Simulation summary

wurtzite GaN (space group P63mc), B on Ga's site next to interstitial N, charge +1, Cs symmetry, local vibrational mode: the 2nd highest of 8 by r²SCAN => ν_harm 807 cm⁻¹, harmonic vibrational frequency with the defect's ¹¹B replaced by ¹⁰B 829 cm⁻¹
germanium, C-H pair (C(Ge)–Hᵢ), at the measured lattice, charge 0, C3v symmetry, local vibrational mode: the 3rd highest of 4, 2-fold degenerate by RPBE => harmonic frequency calculated in the 64-atom host supercell with one k-point 545 cm⁻¹
alpha-quartz germanium oxide, F-H pair (F(O)–Hᵢ), charge 0, C1 symmetry, local vibrational mode: the 3rd highest of 3, a bend or wag of H across its bond to Ge, in a phonon gap by r²SCAN (remark: its lab check passed, but had no case like this; may lie within the host's longitudinal optical band) => ν_harm 647 cm⁻¹
α-cristobalite SiO2(101) with 4.9 single silanols per nm², band of the Si-O stretch of OH bonded to Si (mixed with the motion of the slab's own bonds; the higher in wavenumber of 2 such; 2 modes per cell) at the reacting site after the step O-Ru(C5H5)* + HCOOH → O-Ru(O2CH)* + CpH (earlier: RuCp2 binds at O-H and loses Cp as CpH), 1.6 nm² cell by rev-vdW-DF2 (remark: such values missed their lab check in r2SCAN+rVV10; the product may have lower forms) => intensity-weighted mean harmonic frequency 951 cm⁻¹
bare (0001)-oriented Co, band of the symmetric Co-O stretch of O bonded to three Co (one mode per cell) at the reacting site after the step MoO2Cl2 → MoOCl2* + O*, 0.8 nm² cell by rev-vdW-DF2 (remark: such values missed their lab check in r2SCAN+rVV10; the product may have lower forms) => ν̃_harm 546 cm⁻¹
clean, 2×1-reconstructed (001) face of silicon, band of the rock of GeH3 bonded to Si (mixed with the motion of the slab's own bonds; 2 modes per cell) at the reacting site after the step GeH4(g) → GeH3* + H* (at the two atoms of one dimer (bare Si and bare Sn)), 2.4 nm² cell by r2SCAN+rVV10 (remark: the product may have lower forms) => intensity-weighted mean harmonic frequency 472 cm⁻¹, vibrational wavenumber in the harmonic approximation with hydrogen exchanged for deuterium 387 cm⁻¹
indium(III) phosphide, P self-interstitial (Pᵢ), charge +1, Cs symmetry, local vibrational mode: the 3rd highest of 7 found about its light atoms, mostly of atoms other than the defect's P by RPBE at r2SCAN's lattice => harmonic frequency calculated in the 64-atom host supercell with one k-point 367 cm⁻¹
ferroelectric orthorhombic hafnium dioxide, C-Mg pair (C(O)–Mg(Hf)), charge +2, at a 3-fold site of O, C1 symmetry, local vibrational mode: the highest of 3, mainly a stretch of O-C by r²SCAN (remark: its lab check passed, but had no case like this) => ν_harm 1312 cm⁻¹, harmonic frequency with ¹³C substituted for ¹²C at the defect C atom 1281 cm⁻¹, ¹⁸O-labelled mode wavenumber in the harmonic approximation (label replacing one ¹⁶O at 1.30 Å from the C of the defect) 1289 cm⁻¹
bare (110)-oriented Mo, band of the C-H stretch of CH3 bonded to In and Mo (the higher in wavenumber of 2 such; one mode per cell) at the reacting site after the step InMe3 → InMe2* + Me*, 1.1 nm² cell by rev-vdW-DF2 (remark: such values missed their lab check in r2SCAN+rVV10; the product may have lower forms) => ν̃_harm 2953 cm⁻¹
bare (111)-oriented Al, band of the antisymmetric N-C stretch of CH3 bonded to N (mixed with the rock of CH3 bonded to N; the lower in wavenumber of 2 such; one mode per cell) at the reacting site before the step SiMe3* → SiMe2* + Me* (earlier: SiMe3(NMe2) dissociates at its bond to NMe2), 1.1 nm² cell by GGA-PBEsol (remark: such values missed their lab check in r2SCAN+rVV10) => ν̃_harm 1011 cm⁻¹
bare (111)-oriented Ir, band of the C-H stretch of CH bonded to two C, Ir and Pt (2 modes per cell) at the reacting site after the step Pt(MeCp)Me3 → C9H15Pt* + H* (Pt(MeCp)Me3 dissociates at a C-H bond of the ring's methyl), 1.0 nm² cell by GGA-PBEsol (remark: such values missed their lab check in r2SCAN+rVV10; the product may have lower forms) => intensity-weighted mean harmonic frequency 3086 cm⁻¹
chlorinated α-Al2O3(0001), with 5.1 terminal Cl and 5.1 bridging OH per nm², band of the antisymmetric Al-O stretch of OH bonded to three Al (7 modes per cell), 1.4 nm² cell by r2SCAN+rVV10 (remark: such values missed their lab check in r2SCAN+rVV10) => intensity-weighted mean harmonic frequency 646 cm⁻¹, vibrational wavenumber in the harmonic approximation with hydrogen exchanged for deuterium 632 cm⁻¹
AlN(10-10), with one OH on each top Al and one H on each top N, band of the bend of OH bonded to Al (mixed with the Al-O stretch of OH bonded to Al; 3 modes per cell) at the reacting site before the step O-H* + Hf(NMe2)4 → O-Hf(NMe2)3* + HNMe2, 0.9 nm² cell by rev-vdW-DF2 => intensity-weighted mean harmonic frequency 831 cm⁻¹
gallium(III) arsenide, Mg-Si pair (Mg(Ga)–Si(Ga)), charge 0, Cs symmetry, local vibrational mode: the 5th highest of 6, mainly a stretch of As-Mg by r²SCAN => ν_harm 333 cm⁻¹, ω_harm (²⁶Mg substituted for ²⁴Mg at the defect Mg) 324 cm⁻¹
gallium(III) phosphide, N-vacancy pair (N(P)–V(P)), charge +1, C1 symmetry, local vibrational mode: the 3rd highest of 3 by r²SCAN => ν_harm 433 cm⁻¹, harmonic frequency calculated in the 64-atom host supercell with one k-point 431 cm⁻¹, harmonic wavenumber after ¹⁴N → ¹⁵N isotopic substitution at the defect N atom 421 cm⁻¹
zinc(II) oxide, N-Si pair (N(O)–Si(Zn)), charge +1, Cs symmetry, local vibrational mode: the 2nd highest of 10 by RPBE at r2SCAN's lattice (remark: its lab check passed, but had no case like this) => ν_harm 768 cm⁻¹
β-Si₃N₄(0001) with 6.0 NH₂/nm² and 6.0 NH/nm², band of the Hf-N stretch of N bonded to two C and Hf (mixed with the skeletal bend at N bonded to two C and Hf; one mode per cell) at the reacting site after the step N-Hf(NH2)(NMe2)2* + NH3 → N-Hf(NH2)2(NMe2)* + HNMe2 (earlier: Hf(NMe2)4 binds at N-H and loses NMe2 as HNMe2, then NH3 replaces the grafted group's NMe2 with NH2, releasing HNMe2), 1.5 nm² cell by r2SCAN+rVV10 (remark: such values missed their lab check in r2SCAN+rVV10; the product may have lower forms; less sure, as it couples to atoms that were held) => ν̃_harm 523 cm⁻¹, vibrational wavenumber in the harmonic approximation with hydrogen exchanged for deuterium 460 cm⁻¹
2H-tungsten(IV) selenide (space group P6₃/mmc, hexagonal), Mo-H pair (Mo(W)–Hᵢ), 2H polytype, at the measured lattice, charge 0, C2v symmetry, local vibrational mode: the 3rd highest of 3 by RPBE => harmonic frequency calculated in the 72-atom host supercell with one k-point 807 cm⁻¹
zinc telluride, P-vacancy pair (P(Te)–V(Te)), charge +1, Cs symmetry, local vibrational mode: the highest of 4, mainly a stretch of Zn-P by r²SCAN => ν_harm 378 cm⁻¹, harmonic frequency calculated in the 64-atom host supercell with one k-point 380 cm⁻¹
bare (111)-oriented Rh, band of the antisymmetric deformation of CH3 bonded to In (4 modes per cell) at the reacting site after the step InMe3 → InMe2* + Me*, 1.0 nm² cell by r2SCAN+rVV10 (remark: such values missed their lab check in r2SCAN+rVV10; the product may have lower forms) => intensity-weighted mean harmonic frequency 1424 cm⁻¹, vibrational wavenumber in the harmonic approximation with hydrogen exchanged for deuterium 1034 cm⁻¹
4H-SiC (space group P63mc), B on Si's site next to Mg on Si's site, 4H polytype, charge 0, C1 symmetry, local vibrational mode: the highest of 3, mostly of atoms other than the defect's B, in a phonon gap by RPBE at r2SCAN's lattice (remark: its lab check passed, but had no case like this; the ground state's spin is unsure) => ν_harm 708 cm⁻¹
bare (0001)-oriented Ru, band of the symmetric Ru-F stretch of F bonded to three Ru (one mode per cell) at the reacting site before the step WF5* → WF4* + F* (earlier: WF6 dissociates at its bond to F), 1.0 nm² cell by rev-vdW-DF2 (remark: such values missed their lab check in r2SCAN+rVV10) => ν̃_harm 376 cm⁻¹
bixbyite indium sesquioxide (space group Ia-3, cubic), Mo-O pair (Mo(In)–Oᵢ), charge 0, C1 symmetry, local vibrational mode: the highest of 6 by HSE06 at r2SCAN's lattice (remark: its lab check passed, but had no case like this) => ν_harm 831 cm⁻¹
bare (110)-oriented W, band of the C-H stretch of CH bonded to two C and two W (mixed with the C-H stretch of CH bonded to two C and W; 2 modes per cell) at the reacting site after the step RuCp2 → Ru(C5H5)* + C5H5*, 1.1 nm² cell by GGA-PBEsol (remark: such values missed their lab check in r2SCAN+rVV10; the product may have lower forms) => intensity-weighted mean harmonic frequency 3072 cm⁻¹